Computed values

compound; symmetry; case; functional; remark; result
Ru2BiO6 (ruthenium bismuth oxide); P-31m; +3% biaxial strain in the (0001) plane; DFT-PBEsol; doubtful: the average over energy may be far from the value at the Fermi level itself, and can even change the other way; density of states within about 0.2 eV of the Fermi level 0.733 states/eV per atom
CsMg2Pb2As3 (cesium magnesium lead arsenide); Pmmm; on the lattice of CsMg2Cd2As3; vdW-DF; -; density of states within about 0.2 eV of the Fermi level 0.140 states/eV per atom
TiPdNi4 intermetallic; F-43m; +2.4% uniaxial strain along [001]; revTPSS; -; density of states within about 0.2 eV of the Fermi level 1.037 states/eV per atom
Pt2In3; P-3m1; -; DFT (r2SCAN); -; density of states within about 0.2 eV of the Fermi level 0.224 states/eV per atom
PbHgAg2S2Te2; C2; -; TASK; -; density of states within about 0.2 eV of the Fermi level 0.129 states/eV per atom
MoNi2Ga intermetallic; P4/mmm; -; MS0; -; "density of states within about 0.2 eV of the Fermi level 0.772 states/eV per atom; mean Fermi velocity 3.946 10⁵ m/s"
FeIn intermetallic; P6/mmm; spins up-up-down; DFT (r2SCAN); -; "density of states within about 0.2 eV of the Fermi level 0.604 states/eV per atom; spin polarisation near the Fermi level 18.54 %; largest spin moment on one atom 2.727 μB"
VSnGe (vanadium tin germanide); P3112; -; DFT (r2SCAN); -; "density of states within about 0.2 eV of the Fermi level 0.512 states/eV per atom; spin polarisation near the Fermi level 21.95 %; largest spin moment on one atom 0.844 μB"
NbW4PtAl2 intermetallic; Pm; -; rVV10; -; density of states within about 0.2 eV of the Fermi level 0.604 states/eV per atom
Ni2Pd2Si (nickel palladium silicide); Cmmm; -; LAK; -; density of states within about 0.2 eV of the Fermi level 0.634 states/eV per atom
DyNi2Pb intermetallic; Fm-3m; -; HISS; -; "density of states within about 0.2 eV of the Fermi level 1.476 states/eV per atom; spin polarisation near the Fermi level -79.76 %; largest spin moment on one atom 5.157 μB"
ZrHfSiP; P-6m2; -; TM; -; density of states within about 0.2 eV of the Fermi level 0.676 states/eV per atom
PtRhNiAl3 intermetallic; P4mm; -; BLYP; -; density of states within about 0.2 eV of the Fermi level 0.368 states/eV per atom
Ni3In2Sn3 intermetallic; R-3m; -; HISS; -; density of states within about 0.2 eV of the Fermi level 0.307 states/eV per atom
Ba3Mg3In2Ga intermetallic; P-62m; -; DFT (r2SCAN); doubtful; density of states within about 0.2 eV of the Fermi level 0.904 states/eV per atom
PtTaF6 (platinum tantalum fluoride); C2/m; -; TASK; -; density of states within about 0.2 eV of the Fermi level 0.500 states/eV per atom
Ca3LaSe4 (calcium lanthanum selenide); Cmmm; -2.25% uniaxial strain along [010]; r2SCAN-L; -; density of states within about 0.2 eV of the Fermi level 0.291 states/eV per atom
Ir2AgRu4 intermetallic; Imm2; -; DFT (r2SCAN); -; density of states within about 0.2 eV of the Fermi level 0.934 states/eV per atom
CoCu2O3 (cobalt copper oxide); Cmmm; -; BLYP; not the ground state; "density of states within about 0.2 eV of the Fermi level 0.612 states/eV per atom; spin polarisation near the Fermi level -16.19 %; largest spin moment on one atom 2.491 μB"
PtAu4Cu3 intermetallic; Pmmm; -; r2SCAN+SOC; -; density of states within about 0.2 eV of the Fermi level 0.319 states/eV per atom
DyCuPb intermetallic; P63mc; -; DFT-PBEsol; -; "density of states within about 0.2 eV of the Fermi level 2.320 states/eV per atom; spin polarisation near the Fermi level -91.04 %; largest spin moment on one atom 4.711 μB"
In2B2N3Sb; Imm2; -; vdW-DF3-opt1; -; density of states within about 0.2 eV of the Fermi level 0.181 states/eV per atom
Co2Te (cobalt telluride); Cmcm; -; DFT (LDA); -; "density of states within about 0.2 eV of the Fermi level 0.689 states/eV per atom; spin polarisation near the Fermi level 37.45 %; largest spin moment on one atom 1.248 μB"
Rh3Ni5 intermetallic; Cmmm; -; DFT (r2SCAN); -; "density of states within about 0.2 eV of the Fermi level 1.071 states/eV per atom; spin polarisation near the Fermi level -61.15 %; largest spin moment on one atom 0.938 μB"